Calculated properties

[rVV10] HfTi2Te6 (P-31m): atomic volume = 29.1 Å³/atom